First-principles data

We ran PBEsol on Fe2GaNi inverse Heusler alloy and found that its density of states within about 0.4 eV of the Fermi level is 0.685 states/eV per atom, its spin polarisation near the Fermi level is -25.18 % and its largest spin moment on one atom is 2.631 μB.

When a neutral vacancy on the niobium sublattice (VNb) in C14 Mn2Nb (36-atom supercell) is calculated with LDA, the density of states within about 0.4 eV of the Fermi level is 1.391 states/eV per atom.

When a neutral vacancy on the germanium sublattice (VGe) (site 5 of 7) in CGe13 (space group I-4m2) (28-atom supercell) is calculated with PBEsol, the density of states within about 0.4 eV of the Fermi level is 0.235 states/eV per atom.

We ran r2SCAN+rVV10 on AsRhTi (space group Pnma) (remark: doubtful: the average over energy may be far from the value at the Fermi level itself, and can even change the other way) and found that its density of states within about 0.4 eV of the Fermi level is 0.405 states/eV per atom.

When zeta′-Au5Sn is calculated with rev-vdW-DF2, the density of states within about 0.4 eV of the Fermi level is 0.279 states/eV per atom.

When a neutral scandium antisite on the magnesium site (ScMg) in Mg2ScZn9 (space group C2/m) (36-atom supercell) is calculated with LDA, the density of states within about 0.4 eV of the Fermi level is 0.358 states/eV per atom.

We ran PBEsol on a neutral Al vacancy (14-fold site) in Ru2PtAl3 (space group Cmmm) (24-atom cell) and found that its density of states within about 0.4 eV of the Fermi level is 0.645 states/eV per atom.

We ran MS1 on lead replacing aluminum (PbAl) in tetragonal AlPt3 (space group P4/mbm) (sublattice concentration 1/8) (remark: doubtful) and found that its density of states within about 0.4 eV of the Fermi level is 0.491 states/eV per atom.

We ran r2SCAN+D3(BJ) on a neutral Sn interstitial in Sn2S3Te (space group P3m1) (24-atom cell) and found that its density of states within about 0.4 eV of the Fermi level is 0.305 states/eV per atom.

We ran HISS on aluminum replacing gallium (AlGa) (6-fold site) in Cu2Ga9Y3 (space group C2/m) (sublattice concentration 1/18) (remark: doubtful: the cells may differ in a second way, such as a distortion that only some of them made, so their differences needn't come from the stated change) and found that its density of states within about 0.4 eV of the Fermi level is 0.267 states/eV per atom.

When Al4CoNi2Ti (space group P4/mmm) is calculated with r²SCAN, the density of states within about 0.4 eV of the Fermi level is 0.533 states/eV per atom.

When a neutral vacancy on the zirconium sublattice (VZr) in In3Se8TiZr3 (space group R-3m) (30-atom supercell) is calculated with LDA, the density of states within about 0.4 eV of the Fermi level is 0.350 states/eV per atom.

When tin replacing indium (SnIn) in Al2GaInSb4 (space group P-42m) (sublattice concentration 1/6) is calculated with r²SCAN, the density of states within about 0.4 eV of the Fermi level is 0.396 states/eV per atom.

We ran r²SCAN on bismuth replacing polonium (BiPo) (next to 2 La and 4 Y) in LaPo4Y3 (space group Pm-3m) (sublattice concentration 1/16) and found that its density of states within about 0.4 eV of the Fermi level is 0.697 states/eV per atom.

We ran HISS on cadmium replacing germanium (CdGe) in Fe3Ge (space group Pm-3m) (sublattice concentration 1/8) and found that its density of states within about 0.4 eV of the Fermi level is 0.293 states/eV per atom, its spin polarisation near the Fermi level is -22.16 %, its net spin moment of the cell is 65.97 μB and its largest spin moment on one atom is 2.966 μB.

We ran PBEsol on MnTi2V2 (space group Fmmm) and found that its density of states within about 0.4 eV of the Fermi level is 1.379 states/eV per atom.

We ran PBEsol on sodium replacing strontium (NaSr) (site 2 of 2) in CuSiSr2 (space group R3m) (sublattice concentration 1/26) and found that its density of states within about 0.4 eV of the Fermi level is 0.678 states/eV per atom.

When zirconium replacing tantalum (ZrTa) in B6NbTa2 (space group P-31m) (sublattice concentration 1/6) is calculated with r2SCAN+SOC, the density of states within about 0.4 eV of the Fermi level is 0.298 states/eV per atom.

When Na substituting for Li in LiWF6 (space group Fm-3m) (1 in 4) is calculated with BEEF-vdW (remark: doubtful: the average over energy may be far from the value at the Fermi level itself, and can even change the other way), the density of states within about 0.4 eV of the Fermi level is 1.021 states/eV per atom.

When a neutral vacancy on the titanium sublattice (VTi) (13-fold site) in MoTi5 (space group P-1) (36-atom supercell) is calculated with rev-vdW-DF2, the density of states within about 0.4 eV of the Fermi level is 1.331 states/eV per atom.

When a neutral vacancy on the palladium sublattice (VPd) (site 1 of 5) in Pd14SnTi (space group P4/mmm) (32-atom supercell) is calculated with r2SCAN+D3(BJ)-ATM, the density of states within about 0.4 eV of the Fermi level is 0.950 states/eV per atom.

When the neutral strontium self-interstitial (Sr_i) in Pt2SrZn3 (space group P6/mmm) (36-atom supercell) is calculated with HSE12s, the density of states within about 0.4 eV of the Fermi level is 0.343 states/eV per atom.

We ran mBEEF on a neutral vacancy on the zirconium sublattice (VZr) in Ge2TiZr2 (space group P4/mbm) (30-atom supercell) and found that its density of states within about 0.4 eV of the Fermi level is 0.819 states/eV per atom.

We ran r2SCAN+SOC on a neutral vacancy on the gold sublattice (VAu) in AuBa2Sr (space group P4/mmm) (32-atom supercell) and found that its density of states within about 0.4 eV of the Fermi level is 1.046 states/eV per atom.

When magnesium replacing indium (MgIn) in ordered AuIn0.5Al1.5 (space group P-4m2) (sublattice concentration 1/4) is calculated with HSE06, the density of states within about 0.4 eV of the Fermi level is 0.269 states/eV per atom.

When oxygen replacing nitrogen (ON) (site 6 of 6) in CHfN6Ti6 (space group R3m) (with 16.7% oxygen) is calculated with PBEsol, the density of states within about 0.4 eV of the Fermi level is 0.416 states/eV per atom.

When ILa5Sn3 (space group P6_3/mcm) is calculated with v2-sregTM, the density of states within about 0.4 eV of the Fermi level is 0.832 states/eV per atom.

We ran r2SCAN+rVV10 on Pt3S2Se2Te2 (space group Cm) and found that its density of states within about 0.4 eV of the Fermi level is 0.250 states/eV per atom.

We ran HSE06 on a neutral rhodium antisite on the magnesium site (RhMg) (13-fold site) in AgMg6Rh (space group I4/mmm) (72-atom supercell) and found that its density of states within about 0.4 eV of the Fermi level is 0.307 states/eV per atom.

We ran PBEsol on a neutral Y interstitial in Y3InN2 (space group P63/mmc) (36-atom cell) and found that its density of states within about 0.4 eV of the Fermi level is 0.375 states/eV per atom.

When NaO6Pb2Ru (space group P2_1/c) is calculated with HSE06, the density of states within about 0.4 eV of the Fermi level is 0.123 states/eV per atom, the spin polarisation near the Fermi level is -40.78 % and the largest spin moment on one atom is 1.480 μB.

When a neutral hydrogen interstitial (H_i) in epsilon-dititanium nitride (space group P4_2/mnm) (24-atom supercell) is calculated with r²SCAN, the density of states within about 0.4 eV of the Fermi level is 0.445 states/eV per atom.